Calculations on the Ba₃Al₃P₅ (101̄1) surface (#167) (terminated by Al over Al and P) with r²SCAN+rVV10 yield a surface energy γ of 1.1 J/m². Calculations on the ScV₂Ga₄ (100) surface (#139) (terminated by 2 Ga over ScV₂) with r²SCAN yield a surface energy γ of 1.8 J/m². With r²SCAN+rVV10, we obtain for the MgCd₄Se₅ (112̄0) surface (#160) (terminated by MgCd₄Se₅ over MgCd₄Se₅) a surface energy γ of 0.5 J/m². As measured, ZrC (Fm-3m) has a mean surface energy of 0.9 J/m². Calculations on the (110) surface of rock-salt ZrC (Fm-3m) (ending in ZrC over ZrC) with r²SCAN yield a surface energy γ of 3.5 J/m². Calculations on the MgHg₃Te₄ (010) surface (#31) (terminated by MgHgTe₂ over Hg₂Te₂) with r²SCAN+rVV10 yield a surface energy γ of 0.3 J/m². Calculations on the Y₂BiSb (101̄1) surface (#166) (terminated by a half layer of Bi over Y) with r²SCAN+rVV10 yield a surface energy γ of 1.2 J/m². Calculations on the μ-Ta₆Fe₇ (011̄2) surface (terminated by a half layer of Fe over Ta, Fe and Ta₂Fe₂) with r²SCAN yield a surface energy γ of 3.0 J/m². Calculations on the BaCuSi₂O₆ (001) surface (#139) (terminated by a half layer of Ba over CuO₄) with r²SCAN yield a surface energy γ of 0.6 J/m². Calculations on the NbNi₃ (100) surface (#59) (terminated by NbNi₃ over NbNi₃) with r²SCAN yield a surface energy γ of 2.4 J/m². Calculations on the CaWO₄ (112) surface (#88) (terminated by O over O) with r²SCAN yield a surface energy γ of 0.7 J/m². Calculations on the (110) surface of MnCuSb (F-43m) (ending in MnCuSb over MnCuSb) with r²SCAN yield a surface energy γ of 0.9 J/m². With r²SCAN, we obtain for the Sr₃Cu₂Sc₂O₅S₂ (103) surface (#139) (terminated by a half layer of Sr over S) a surface energy γ of 0.9 J/m². With r²SCAN, we obtain for the (0001) surface of HfNbC2 (R-3m) (ending in half a plane of Hf over C) a surface energy γ of 4.0 J/m². Calculations on the vacancy-ordered double perovskite Cs₂TeBr₆ (110) surface (terminated by a half layer of Br over Cs₂TeBr₂) with r²SCAN+rVV10 yield a surface energy γ of 0.2 J/m². Calculations on the Zr₈Si (100) surface (#139) (terminated by Zr over 2 Zr) with r²SCAN yield a surface energy γ of 1.7 J/m². With r²SCAN, we obtain for the Li₅NbO₅ (110) surface (#12) (terminated by a half layer of O over 2 Li) a surface energy γ of 0.8 J/m². With r²SCAN, we obtain for the Ca₅Ag₂Ga (001) surface (#140) (terminated by a half layer of Ga over 2 Ca) a surface energy γ of 0.7 J/m². Calculations on the (010) surface of CoPd (Cmcm) (ending in Pd over Co) with r²SCAN yield a surface energy γ of 1.6 J/m². With r²SCAN, we obtain for the Hf₂ZrC₃ (101̄0) surface (#164) (terminated by C (out of HfC) over Hf (out of HfC) and ZrC) a surface energy γ of 3.6 J/m². With r²SCAN, we obtain for the BaPdWO₆ (112̄2) surface (#149) (terminated by O over 2 O) a surface energy γ of 0.9 J/m². With r²SCAN+rVV10, we obtain for the Sr₂CaSbN (110) surface (#123) (terminated by a half layer of Sr over CaSbN) (remark: The ionisation energy lies outside the usual range, so it may be wrong) a surface energy γ of 1.0 J/m². With r²SCAN, we obtain for the double perovskite Ca₃WO₆ (010) surface (terminated by O over O and CaO) a surface energy γ of 1.2 J/m². With r²SCAN, we obtain for the (001) surface of CaSe2O5 (Pbca) (ending in O over O) a surface energy γ of 0.4 J/m². Calculations on the (100) surface of UTeS (Pnma) (ending in Te over S) with r²SCAN yield a surface energy γ of 0.7 J/m².